HSE06 run on Sc3Ru3BP2 (space group P-62m) finished: computed E_g = 0.00 eV
r2SCAN run on cubic Nb15In (space group Pm-3m) (remark: metallic, and in good metals electrons carry most of the heat) finished: B/G = 4.82, longitudinal wave velocity = 5.01 km/s, shear-wave speed c_s = 2.02 km/s, v_m = 2.29 km/s, Debye temperature (Θ_D) = 259 K, minimum lattice contribution to the thermal conductivity = 0.73 W/(m K)
r2SCAN run on orthorhombic Sr2PtGa3 (space group Pmm2) finished: V/N = 24.9 Å³ per atom
r2SCAN run on trigonal Zr4In2CP (space group P-3m1) finished: interband contribution to ε_2 at 0.5 eV = 32, interband contribution to ε_2 at 0.75 eV = 33, interband contribution to ε_2 at 1 eV = 30, interband contribution to ε_2 at 1.25 eV = 28, interband contribution to ε_2 at 1.5 eV = 26, interband contribution to ε_2 at 2 eV = 18
r²SCAN+rVV10 run on monoclinic C17H19NO2 (space group P2_1) finished: m_h* normal to the bc plane = 4.6 m₀, effective mass of holes in the c direction = 13 m₀, hole effective mass along b = 15 m₀
r2SCAN run on Mg4SnBi (space group C2/c) finished: mean Mg Bader volume = 9.5 Å3, mean Sn Bader volume = 59.4 Å3, mean Bi Bader volume = 57.9 Å3
r²SCAN+rVV10 run on monoclinic KTl2TbCl6 (space group P2_1/c) finished: mean K Bader volume = 20.6 Å3, mean Tl Bader volume = 31.8 Å3, mean Tb Bader volume = 15.4 Å3, mean Cl Bader volume = 33.8 Å3
r²SCAN+U run on triclinic NiNb3(PO4)6 (space group P1) finished: mean Ni Bader volume = 7.5 Å3, mean Nb Bader volume = 8.8 Å3, mean P Bader volume = 2.8 Å3, mean O Bader volume = 16.1 Å3
r²SCAN+rVV10 run on monoclinic C20H12CuN2O4 (space group C2/c) finished: site-projected magnetic moment of N = 0.05 μ_B, site-projected magnetic moment of Cu = 0.64 μ_B
r2SCAN run on rhombohedral BaNb2V2O11 (space group R-3m) finished: bulk modulus K = 92 GPa
r2SCAN run on LiCu3Ru2O6 (space group C2/m) finished: minimum copper–oxygen bond distance d_min = 1.82 Å, minimum ruthenium–oxygen bond distance d_min = 2.00 Å, minimum lithium–oxygen bond distance d_min = 2.08 Å
r²SCAN+U run on monoclinic Sr3Ca5Mn7FeO24 (space group Cm) finished: PDOS(E_F) of strontium 4d orbitals per eV per atom of Sr = 0.002, PDOS(E_F) of calcium 3d orbitals per eV per atom of Ca = 0.002, PDOS(E_F) of manganese 3d orbitals per eV per atom of Mn = 0.021, PDOS(E_F) of iron 3d orbitals per eV per atom of Fe = 0.20, PDOS(E_F) of oxygen 2p orbitals per eV per atom of O = 0.046
r2SCAN run on YCu4P3 (space group P4/mmm) finished: interband contribution to ε_2 at 0.5 eV = 19, interband contribution to ε_2 at 0.75 eV = 16, interband contribution to ε_2 at 1 eV = 21, interband contribution to ε_2 at 1.25 eV = 21, interband contribution to ε_2 at 1.5 eV = 18, interband contribution to ε_2 at 2 eV = 16
r²SCAN+rVV10 run on monoclinic ZnIn2F4 (space group P2_1/m) finished: average Bader charge of Zn = 1.44 e, average Bader charge of In = 0.89 e, average Bader charge of F = -0.81 e
r2SCAN run on Zr2CO (space group C2/c) finished: shear elastic modulus = 124 GPa, Young's modulus E = 312 GPa, lateral contraction ratio ν = 0.25, calculated density = 6.92 g/cc, B = 212 GPa, Ranganathan–Ostoja-Starzewski anisotropy index = 0.29
r2SCAN run on NaRa4Bi3O12 (space group Im-3m) finished: minimum bismuth–oxygen bond distance d_min = 2.01 Å, minimum sodium–oxygen bond distance d_min = 2.33 Å, minimum radium–oxygen bond distance d_min = 3.06 Å